Task: estimate the PET-MAD-S 1.6 (machine-learned potential) result for CdHgSeTe [R3m] (+2% biaxial strain in the (0001) plane).
Answer: total energy per atom referenced to zero strain 5.455 meV/atom and mean in-plane normal stress in the tension-positive convention 1.387 GPa

Task: estimate the PET-MAD-S 1.6+D3(BJ) (machine-learned potential) result for LaScSi2O7 [C2] (+1.6% biaxial strain in the (010) plane).
Answer: total energy per atom referenced to zero strain 4.782 meV/atom and mean in-plane normal stress in the tension-positive convention 3.813 GPa

Task: estimate the DFT (PBE) result for ordered Cd<sub>0.25</sub>Zn<sub>0.75</sub>S<sub>0.5</sub>Se<sub>0.5</sub> [P3m1] (uniaxial [1-100] strain of +2.4%, laterally clamped).
Answer: total energy per atom referenced to zero strain 3.333 meV/atom and uniaxial stress (+ tensile, − compressive) 2.053 GPa

Q: What does PET-OMat-S (machine-learned potential) give for TiWCN [P3m1] (-3% uniaxial strain along [0001], other dimensions held)?
A: The total energy per atom referenced to zero strain is 22.83 meV/atom and the uniaxial stress (+ tensile, − compressive) is -24.29 GPa.

Q: What does DFT (PBEsol) give for GaAlB2N4 [Cm] (-1.5% uniaxial strain along [001])?
A: The total energy per atom referenced to zero strain is 2.889 meV/atom and the uniaxial stress (+ tensile, − compressive) is -7.288 GPa.

Q: What does PET-OMat-S (machine-learned potential) give for PdNiGeSi [Pm] (biaxial ε<sub>∥</sub> = +4.5%, (001) plane)?
A: The total energy per atom referenced to zero strain is 29.00 meV/atom and the mean in-plane normal stress in the tension-positive convention is 6.636 GPa.

Q: What does DFT (PBE) give for ScZnAlO<sub>4</sub> [R3m] (biaxially strained by +2% in the (0001) plane, cell otherwise fixed)?
A: The total energy per atom referenced to zero strain is 10.29 meV/atom and the mean in-plane normal stress in the tension-positive convention is 7.060 GPa.

Q: What does MACE-MPA-0+D3(BJ) (machine-learned potential) give for ordered Hg<sub>0.5</sub>Zn<sub>0.5</sub>S [Cm] (uniaxial strain ∥ [010]: -1.5%)?
A: The total energy per atom referenced to zero strain is 0.884 meV/atom and the uniaxial stress (+ tensile, − compressive) is -0.846 GPa.

Task: estimate the SevenNet-0 (machine-learned potential) result for Sr4RuIrO8 [C2/m] (-3% biaxial strain in the (010) plane, other dimensions held).
Answer: total energy per atom referenced to zero strain 25.31 meV/atom and mean in-plane normal stress in the tension-positive convention -10.52 GPa

Task: estimate the DFT-LDA result for a sheet of HfPtSe2Te2 (-0.75% biaxial strain in its plane).
Answer: total energy per atom referenced to zero strain 1.220 meV/atom and average in-plane stress (tensile positive) -0.522 N/m

Q: What does PET-OMat-S (machine-learned potential) give for ordered In<sub>0.6</sub>Ga<sub>0.4</sub>As [R3m] (biaxially strained by +1.6% in the (11-20) plane, cell otherwise fixed)?
A: The total energy per atom referenced to zero strain is 5.285 meV/atom and the mean in-plane normal stress in the tension-positive convention is 1.875 GPa.

Q: What does rigid-ion Morse (force field) give for Mg2SnGeO6 [Cm] (+1.6% biaxial strain in the (100) plane, other dimensions held)?
A: The total energy per atom referenced to zero strain is 5.213 meV/atom and the mean in-plane normal stress in the tension-positive convention is 4.198 GPa.

Task: estimate the PET-OMAD-S (machine-learned potential) result for a 2D form of ordered HfSe<sub>1.5</sub>S<sub>0.5</sub> (ε<sub>xx</sub> = +1.6%, other strain components zero, x ∥ shortest lattice vector).
Answer: total energy per atom referenced to zero strain 1.957 meV/atom and uniaxial stress (tension positive) 0.994 N/m

Q: What does MACE-MPA-0 (machine-learned potential) give for wurtzite magnesium selenide (biaxial ε<sub>∥</sub> = +4.5%, (11-20) plane)?
A: The total energy per atom referenced to zero strain is 26.00 meV/atom and the mean in-plane normal stress in the tension-positive convention is 3.413 GPa.

Q: What does MACE-MPA-0 (machine-learned potential) give for In<sub>2</sub>GeHfO<sub>7</sub> [Cm] (biaxial ε<sub>∥</sub> = +3%, (001) plane)?
A: The total energy per atom referenced to zero strain is 15.61 meV/atom and the mean in-plane normal stress in the tension-positive convention is 5.561 GPa.

Q: What does PET-OMat-S (machine-learned potential) give for In2Ga2PAs3 [Pm] (-3.6% biaxial strain in the (001) plane)?
A: The total energy per atom referenced to zero strain is 24.35 meV/atom and the mean in-plane normal stress in the tension-positive convention is -4.235 GPa.